First-principles data

## cubic AgCo (Pm3̄m, No. 221)
EAM (force field) results
remark: without LO-TO splitting
highest Γ-point phonon frequency: 211 cm⁻¹

## rock-salt hafnium monocarbide (Fm3̄m, No. 225), +1% [001] uniaxial strain
AM05 results
remark: doubtful: the differences between the cells may be largely numerical noise or rounding; without LO-TO splitting
highest Γ-point phonon frequency: 468 cm⁻¹

## tetragonal VGaMg₂P₄ (I4̄, No. 82), (100) in-plane biaxial strain of +1%
r2SCAN results
remark: without LO-TO splitting
highest Γ-point phonon frequency: 415 cm⁻¹

## LiBTe2 (P3m1)
LDA results
remark: without LO-TO splitting
highest Γ-point phonon frequency: 604 cm⁻¹

## trigonal Al₃AsSb₂ (P3m1, No. 156), (112̄0) in-plane biaxial strain of +3%
PET-MAD-S 1.6+D3(BJ) (machine-learned potential) results
remark: without LO-TO splitting
highest Γ-point phonon frequency: 340 cm⁻¹

## monoclinic GaCr₂AuO₄ (C2/m, No. 12)
SevenNet-0 (machine-learned potential) results
remark: not the ground state; without LO-TO splitting
highest Γ-point phonon frequency: 578 cm⁻¹

## CrOI, sheet
PBE+U results
remark: not the ground state; without LO-TO splitting
highest Γ-point phonon frequency: 557 cm⁻¹

## cubic perovskite strontium stannate
PBE results
remark: without LO-TO splitting
highest Γ-point phonon frequency: 653 cm⁻¹

## Ga2S2Te (I41md), +3.6% biaxial strain in the (001) plane, other dimensions held
PBEsol results
remark: without LO-TO splitting
highest Γ-point phonon frequency: 360 cm⁻¹

## Sr3ZrRhO7 (I4mm)
SevenNet-0 (machine-learned potential) results
remark: without LO-TO splitting
highest Γ-point phonon frequency: 660 cm⁻¹

## PbSi7C8 (P3m1), at 5 GPa
PBEsol results
remark: without LO-TO splitting
highest Γ-point phonon frequency: 954 cm⁻¹

## trigonal In₂Zn₃S₆ (P3m1, No. 156), (0001) in-plane biaxial strain of +1.2%
PBE+D3(BJ) results
remark: without LO-TO splitting
highest Γ-point phonon frequency: 382 cm⁻¹